First-principles data

We ran r²SCAN + SOC on conduction electrons in ordered BaTe0.75Se0.25 [No. 65] and found that its Seebeck coefficient at 600 K and a carrier concentration of 1e+18 cm⁻³ is -582 uV/K, its Seebeck coefficient at 600 K and a carrier concentration of 1e+19 cm⁻³ is -385 uV/K, its Seebeck coefficient at 600 K and a carrier concentration of 1e+20 cm⁻³ is -196 uV/K and its Seebeck coefficient at 600 K and a carrier concentration of 1e+21 cm⁻³ is -62 uV/K. We ran r2SCAN on SrCaAl2Si2N6 [P1] (at 600 K) and found that its 50% quantile of the κL-weighted phonon frequency distribution is 71 cm⁻¹ and its 90% quantile of the κL-weighted phonon frequency distribution is 422 cm⁻¹. When Ca3SbP [No. 62] (temp. 300 K) is calculated with r²SCAN+rVV10, the a-axis lattice thermal conductivity is 1.3 W/mK, the κ_lat (b axis) is 1.5 W/mK and the c-axis phonon thermal conductivity kph is 1.2 W/mK. When PON [No. 24] (temp. 600 K) is calculated with r2SCAN, the median mean free path of heat-carrying phonons is 20 nm, the median heat-carrier speed is 5.3 km/s and the median τ of heat-carrying phonons is 3.7 ps. When S 2p3/2 in InS [No. 58] is calculated with HSE06, the VBM-referenced binding energy (BE) is 160.19 eV. When electrons in Rb2KBiF6 [Fm-3m] is calculated with HSE06 + SOC (remark: The electrons are so heavy that they may hop rather than move in bands, which the calculation assumes), the Seebeck coefficient at 300 K and a carrier concentration of 1e+18 cm⁻³ is -775 uV/K, the Seebeck coefficient at 300 K and a carrier concentration of 1e+19 cm⁻³ is -576 uV/K, the Seebeck coefficient at 300 K and a carrier concentration of 1e+20 cm⁻³ is -378 uV/K and the Seebeck coefficient at 300 K and a carrier concentration of 1e+21 cm⁻³ is -176 uV/K. We ran r2SCAN on Al2(SeO4)3 [R-3] (at 600 K) and found that its a-axis lattice thermal conductivity is 1.7 W/mK, its κ_lat (b axis) is 1.7 W/mK and its c-axis phonon thermal conductivity kph is 1.4 W/mK. When MgBa2S3 [No. 62] is calculated with r²SCAN and r²SCAN+rVV10, the highest polar LO phonon frequency is 379 cm⁻¹. We ran r2SCAN on LiP [No. 14] and found that its largest phonon frequency in the Brillouin zone is 436 cm⁻¹, its highest zone-centre LO frequency is 432 cm⁻¹, its DOS-weighted average phonon frequency ωav is 264 cm⁻¹, its Debye temperature ΘD based on the mean phonon frequency ⟨ω⟩ is 506 K, its largest frequency gap in the phonon band structure is 0 cm⁻¹ and its zero-point energy is 49.1 meV/atom. We ran r²SCAN+rVV10 and r²SCAN on AsSeS [No. 4] and found that its stiffness coefficient c44 is 7.6 GPa, its stiffness coefficient c55 is 2.4 GPa, its stiffness coefficient c66 is 4.9 GPa, its stiffness coefficient c15 is 2.3 GPa, its stiffness coefficient c25 is 0.2 GPa and its stiffness coefficient c35 is 0.8 GPa. When p-type carriers in ZrSr2O4 [No. 55] is calculated with r²SCAN + SOC, the Seebeck coefficient at 900 K and a carrier concentration of 1e+18 cm⁻³ is 819 uV/K, the Seebeck coefficient at 900 K and a carrier concentration of 1e+19 cm⁻³ is 621 uV/K, the Seebeck coefficient at 900 K and a carrier concentration of 1e+20 cm⁻³ is 423 uV/K and the Seebeck coefficient at 900 K and a carrier concentration of 1e+21 cm⁻³ is 229 uV/K. When SrTb2S4 [Pnma] is calculated with r2SCAN, the specific heat capacity at constant volume cV (T = 298 K) is 0.305 J g⁻¹ K⁻¹.